Calculated properties

crystal  space group  case  method  remark  result  experimental value
Hf2TaSe4Te2  P3m1  +1% uniaxial strain along [1-100], other dimensions held  LDA  -  density of states within about 0.2 eV of the Fermi energy 0.396 states/eV per atom  -
Y2S3  C2/m  -  HSE  -  theoretical VBM–CBM gap 2.6 eV  Y2S3 (monoclinic, P21/m): band gap 2.58 eV
K$_2$S$_4$SnSr  I$\bar{4}$2m  -  WC  -  harmonic mean of the directional hole effective masses 1.473 m0  -
Ag2Al2STe2Se  C2  -  LDA  doubtful: it includes the strain energy of another functional's geometry  mixing enthalpy with respect to C2 Ag$_2$Al$_2$STe$_3$ and C2 Ag$_2$Al$_2$SSe$_3$ 13.50 meV/atom  -
PbSnSSe  R3m  -0.8% uniaxial strain along [1-100]  GGA-PBEsol  doubtful: the cells may differ in a second way, such as a distortion that only some of them made, so their differences needn't come from the stated change; without LO-TO splitting  highest Γ-point phonon frequency 226 cm-1  -
Au$_2$PSr  I$\bar{4}$m2  -  r2SCAN+rVV10  doubtful: it includes the strain energy of another functional's geometry  formation energy -0.7 eV per atom  -
Ni3Co4Ge2  P-3m1  -  HSE  doubtful  volume per atom 12 Å³ per atom  -
antimony sulfochloride  P3m1  -  HSEsol  -  theoretical VBM–CBM gap 1.7 eV  -